DFT results

We ran DFT-HSE06 on FeCuLa$_2$O$_6$ in No. 148 and found that its magnetic moment is 0.3 μB/atom. When Mo$_2$Si$_2$O$_7$ in No. 162 is calculated with r²SCAN+U, the magnetic moment is 0.0 μB/atom. When Pt$_2$Ba$_6$Si in No. 164 is calculated with r²SCAN+rVV10 (remark: the magnetic order is undecided), the magnetic moment is 0.0 μB/atom. When SnGe in F-43m is calculated with r²SCAN+rVV10, the magnetic moment is 0.0 μB/atom.